Q: What does TASK give for Si6As8Se3 (P3m1)?
A: The calculated TASK lowest direct band gap minus fundamental band gap is 0.41 eV.

Task: estimate the TASK result for Be₂SiP₂S (I-4m2).
Answer: calculated TASK lowest direct band gap minus fundamental band gap 0.20 eV

Q: What does TASK give for ordered Ge₀.₇₅Si₀.₂₅S₂ (P-4m2)?
A: The calculated TASK lowest direct band gap minus fundamental band gap is 0.25 eV.

Q: What does TASK give for HgCdI4 (P-4m2)?
A: The calculated TASK lowest direct band gap minus fundamental band gap is 0.00 eV.

Q: What does TASK give for ZnBaCl₂F₂ (Cmc2₁)?
A: The calculated TASK lowest direct band gap minus fundamental band gap is 0.20 eV.

Q: What does TASK give for ordered W₀.₅Mo₀.₅SeS (P-6m2)?
A: The calculated TASK lowest direct band gap minus fundamental band gap is 0.20 eV.

Task: estimate the TASK result for SrZnOS (strontium zinc oxysulfide) (P6₃mc).
Answer: calculated TASK lowest direct band gap minus fundamental band gap 0.00 eV

Task: estimate the TASK result for TaMg₂LiN₃F (Amm2).
Answer: calculated TASK lowest direct band gap minus fundamental band gap 0.72 eV

Task: estimate the TASK result for As₂Se₃ (arsenic triselenide) (C2).
Answer: calculated TASK lowest direct band gap minus fundamental band gap 0.21 eV

Q: What does TASK give for Sn₄O₃S (R3)?
A: The calculated TASK lowest direct band gap minus fundamental band gap is 0.36 eV.

Q: What does TASK give for α-AgGaO2 (R-3m)?
A: The calculated TASK lowest direct band gap minus fundamental band gap is 1.24 eV.

Task: estimate the TASK result for ZnLi₂SeS (P3m1).
Answer: calculated TASK lowest direct band gap minus fundamental band gap 0.00 eV

Task: estimate the TASK result for Mg₃N₂ (magnesium nitride) (Ia-3).
Answer: calculated TASK lowest direct band gap minus fundamental band gap 0.00 eV

Q: What does TASK give for BeGeN₂ (Pmc2₁)?
A: The calculated TASK lowest direct band gap minus fundamental band gap is 0.00 eV.

Q: What does TASK give for BeAlAsTe (P63mc)?
A: The calculated TASK lowest direct band gap minus fundamental band gap is 0.44 eV.

Q: What does TASK give for Pt₃HgS₄ (P2₁/c)?
A: The calculated TASK lowest direct band gap minus fundamental band gap is 0.00 eV.

Task: estimate the TASK result for InZn₃CuS₅ (P1).
Answer: calculated TASK lowest direct band gap minus fundamental band gap 0.00 eV

Q: What does TASK give for chalcopyrite BeSiAs₂ (I-42d)?
A: The calculated TASK lowest direct band gap minus fundamental band gap is 0.03 eV.

Task: estimate the TASK result for InGa2Al10Sb11As2 (C2).
Answer: calculated TASK lowest direct band gap minus fundamental band gap 0.04 eV

Task: estimate the TASK result for Be2H2Se (I-42d).
Answer: calculated TASK lowest direct band gap minus fundamental band gap 0.12 eV

Task: estimate the TASK result for InGeSe (R-3m).
Answer: calculated TASK lowest direct band gap minus fundamental band gap 0.00 eV

Task: estimate the TASK result for Be₃ZnTe₄ (Pmn2₁).
Answer: calculated TASK lowest direct band gap minus fundamental band gap 0.32 eV

Q: What does TASK give for BaSr2CaSnSeS4 (Pmn21)?
A: The calculated TASK lowest direct band gap minus fundamental band gap is 0.06 eV.

Q: What does TASK give for chalcopyrite BeCN₂ (I-42d)?
A: The calculated TASK lowest direct band gap minus fundamental band gap is 0.00 eV.

Task: estimate the TASK result for SnTiS₃ (Pnma).
Answer: calculated TASK lowest direct band gap minus fundamental band gap 0.04 eV

Task: estimate the TASK result for K6NaMg7H8F13 (P4mm).
Answer: calculated TASK lowest direct band gap minus fundamental band gap 0.79 eV

Q: What does TASK give for GeSi₂As₃ (C2/m)?
A: The calculated TASK lowest direct band gap minus fundamental band gap is 0.35 eV.

Q: What does TASK give for ordered Sn₀.₅Ge₀.₅As (R3m)?
A: The calculated TASK lowest direct band gap minus fundamental band gap is 0.51 eV.

Q: What does TASK give for tolovkite (IrSbS)?
A: The calculated TASK lowest direct band gap minus fundamental band gap is 0.18 eV.

Q: What does TASK give for TiGaZnN₃ (P2₁)?
A: The calculated TASK lowest direct band gap minus fundamental band gap is 0.09 eV.

Q: What does TASK give for Sc2S3 (Fddd)?
A: The calculated TASK lowest direct band gap minus fundamental band gap is 0.04 eV.

Task: estimate the TASK result for BaTi₂O₅ (barium dititanate) (Cmcm).
Answer: calculated TASK lowest direct band gap minus fundamental band gap 0.09 eV